We ran r2SCAN on the (101) surface of Ni2Ir (space group Immm) (slab: large) and found that its ΔE_H2O* (r2SCAN) is -0.44 eV, its ΔE_NH3* (r2SCAN) is -0.99 eV and its r2SCAN adsorption energy difference (H2O minus NH3) is 0.55 eV.
When the (0001) facet of Ni3GaSi5 (space group P3m1) (slab: large) is calculated with r2SCAN, the ΔE_H2O* (r2SCAN) is -0.33 eV.
When the (001) facet of Mo3OsPt2 (space group P21/m) is calculated with r2SCAN, the ΔE_H2O* (r2SCAN) is -0.62 eV, the ΔE_NH3* (r2SCAN) is -1.13 eV and the r2SCAN adsorption energy difference (H2O minus NH3) is 0.50 eV.
When the (001) facet of Mo3CoPt2 (space group Pmma) (slab: large) is calculated with r2SCAN, the ΔE_H2O* (r2SCAN) is -0.59 eV, the ΔE_NH3* (r2SCAN) is -1.09 eV and the r2SCAN adsorption energy difference (H2O minus NH3) is 0.50 eV.
We ran r2SCAN on the (101) facet of AgPdO2 (space group I41/amd) (slab: large) and found that its ΔE_H2O* (r2SCAN) is -1.02 eV.
We ran r2SCAN on the (11-21) surface of WNiP (space group P-62m) (slab: large) and found that its ΔE_H2O* (r2SCAN) is -1.03 eV, its ΔE_NH3* (r2SCAN) is -1.45 eV and its r2SCAN adsorption energy difference (H2O minus NH3) is 0.42 eV.
When the (001) surface of YPaO4 (space group C2/m) is calculated with r2SCAN, the ΔE_H2O* (r2SCAN) is -0.65 eV.
When the (001) facet of OsRh31Ge16 (space group Pm) is calculated with r2SCAN, the ΔE_H2O* (r2SCAN) is -0.80 eV, the ΔE_NH3* (r2SCAN) is -1.22 eV and the r2SCAN adsorption energy difference (H2O minus NH3) is 0.41 eV.
We ran r2SCAN on the (110) facet of RhPt5Ge2 (space group Cm) (slab: large) and found that its ΔE_H2O* (r2SCAN) is -0.57 eV, its ΔE_NH3* (r2SCAN) is -1.12 eV and its r2SCAN adsorption energy difference (H2O minus NH3) is 0.56 eV.
When PdPt2Cu (space group Cmmm) (slab: large) is calculated with r2SCAN, the ΔE_H2O* (r2SCAN) is -0.43 eV, the ΔE_NH3* (r2SCAN) is -0.94 eV and the r2SCAN adsorption energy difference (H2O minus NH3) is 0.51 eV.
When the (301) surface of Co8Si (space group I4/mmm) (slab: large) is calculated with r2SCAN, the ΔE_H2O* (r2SCAN) is -0.39 eV, the ΔE_NH3* (r2SCAN) is -0.74 eV and the r2SCAN adsorption energy difference (H2O minus NH3) is 0.35 eV.
We ran r2SCAN on the (100) facet of VBO4 (space group I-4) and found that its ΔE_H2O* (r2SCAN) is -0.53 eV, its ΔE_NH3* (r2SCAN) is -1.19 eV and its r2SCAN adsorption energy difference (H2O minus NH3) is 0.66 eV.
When the (110) facet of PbCu5Pt2O12 (space group Pn-3) (slab: large) is calculated with r2SCAN, the ΔE_H2O* (r2SCAN) is -1.24 eV, the ΔE_NH3* (r2SCAN) is -2.04 eV and the r2SCAN adsorption energy difference (H2O minus NH3) is 0.80 eV.
When the (10-10) facet of ordered W0.5Mo0.5C (space group P-6m2) (slab: large) is calculated with r2SCAN, the ΔE_H2O* (r2SCAN) is -1.16 eV, the ΔE_NH3* (r2SCAN) is -1.31 eV and the r2SCAN adsorption energy difference (H2O minus NH3) is 0.15 eV.
We ran r2SCAN on the (111) facet of YCu6O8Cl (space group Fm-3m) and found that its ΔE_H2O* (r2SCAN) is -0.75 eV, its ΔE_NH3* (r2SCAN) is -1.10 eV and its r2SCAN adsorption energy difference (H2O minus NH3) is 0.35 eV.
When the (101) facet of CoRuSiP (space group Pmn21) (slab: large) is calculated with r2SCAN, the ΔE_H2O* (r2SCAN) is -0.56 eV, the ΔE_NH3* (r2SCAN) is -1.02 eV and the r2SCAN adsorption energy difference (H2O minus NH3) is 0.46 eV.
We ran r2SCAN on the (01-12) surface of Ir3Ge2 (space group P-3m1) (slab: large) and found that its ΔE_H2O* (r2SCAN) is -0.35 eV, its ΔE_NH3* (r2SCAN) is -0.94 eV and its r2SCAN adsorption energy difference (H2O minus NH3) is 0.59 eV.
We ran r2SCAN on the (001) facet of WGe2 (space group I4/mmm) and found that its ΔE_H2O* (r2SCAN) is -0.25 eV, its ΔE_NH3* (r2SCAN) is -0.63 eV and its r2SCAN adsorption energy difference (H2O minus NH3) is 0.38 eV.
When the (0001) surface of Ni20Pt9 (space group P-3) (slab: large) is calculated with r2SCAN, the ΔE_H2O* (r2SCAN) is -0.43 eV, the ΔE_NH3* (r2SCAN) is -1.21 eV and the r2SCAN adsorption energy difference (H2O minus NH3) is 0.78 eV.
When the (001) facet of W2Pt (space group P4/nmm) (slab: large) is calculated with r2SCAN, the ΔE_H2O* (r2SCAN) is -0.49 eV, the ΔE_NH3* (r2SCAN) is -0.95 eV and the r2SCAN adsorption energy difference (H2O minus NH3) is 0.46 eV.
When the (100) surface of Cu2IrO3 (space group C2/m) (slab: large) is calculated with r2SCAN, the ΔE_H2O* (r2SCAN) is -1.23 eV, the ΔE_NH3* (r2SCAN) is -1.88 eV and the r2SCAN adsorption energy difference (H2O minus NH3) is 0.65 eV.
We ran r2SCAN on the (013) facet of KSc3O5 (space group Pnma) and found that its ΔE_H2O* (r2SCAN) is -0.89 eV.
We ran r2SCAN on the (111) surface of IrO2 (space group Pa-3) and found that its ΔE_H2O* (r2SCAN) is -1.59 eV, its ΔE_NH3* (r2SCAN) is -2.12 eV and its r2SCAN adsorption energy difference (H2O minus NH3) is 0.53 eV.
When the (001) surface of W2Al (space group P4/nmm) (slab: large) is calculated with r2SCAN, the ΔE_H2O* (r2SCAN) is -0.62 eV, the ΔE_NH3* (r2SCAN) is -0.89 eV and the r2SCAN adsorption energy difference (H2O minus NH3) is 0.27 eV.
We ran r2SCAN on WRe (space group P21/m) (slab: large) and found that its ΔE_H2O* (r2SCAN) is -0.78 eV, its ΔE_NH3* (r2SCAN) is -1.22 eV and its r2SCAN adsorption energy difference (H2O minus NH3) is 0.44 eV.
We ran r2SCAN on the (301) facet of Cu17GaP9 (space group I-4m2) (slab: large) and found that its ΔE_H2O* (r2SCAN) is -0.42 eV, its ΔE_NH3* (r2SCAN) is -0.81 eV and its r2SCAN adsorption energy difference (H2O minus NH3) is 0.40 eV.
We ran r2SCAN on the (112) facet of Cu4O3 (space group I41/amd) (slab: large) and found that its ΔE_H2O* (r2SCAN) is -1.39 eV, its ΔE_NH3* (r2SCAN) is -1.71 eV and its r2SCAN adsorption energy difference (H2O minus NH3) is 0.32 eV.
We ran r2SCAN on the (112) surface of Ni6PdSi (space group P4/mmm) (slab: large) and found that its ΔE_H2O* (r2SCAN) is -0.54 eV, its ΔE_NH3* (r2SCAN) is -0.97 eV and its r2SCAN adsorption energy difference (H2O minus NH3) is 0.43 eV.
When the (010) facet of Ag2Al (space group Cmcm) (slab: large) is calculated with r2SCAN, the ΔE_H2O* (r2SCAN) is -0.57 eV, the ΔE_NH3* (r2SCAN) is -0.94 eV and the r2SCAN adsorption energy difference (H2O minus NH3) is 0.37 eV.
We ran r2SCAN on the (211) facet of Cu15Sb4SiTe20 (space group I-4) (slab: large) and found that its ΔE_H2O* (r2SCAN) is -0.51 eV, its ΔE_NH3* (r2SCAN) is -0.81 eV and its r2SCAN adsorption energy difference (H2O minus NH3) is 0.30 eV.
We ran r2SCAN on the (014) facet of IrCu3 (space group Pmmn) (slab: large) and found that its ΔE_H2O* (r2SCAN) is -0.50 eV, its ΔE_NH3* (r2SCAN) is -1.06 eV and its r2SCAN adsorption energy difference (H2O minus NH3) is 0.56 eV.
When the (0001) facet of Mn2Co8Ir10B (space group P63/mmc) is calculated with r2SCAN, the ΔE_H2O* (r2SCAN) is -0.59 eV.